Computed values

Ni2CuAl5 [R3m], V_{Ni}⁰ (12-fold site), 32-atom cell, from the pure elements by HSE (remark: doubtful: it includes the strain energy of another functional's geometry) → formation energy 1.16 eV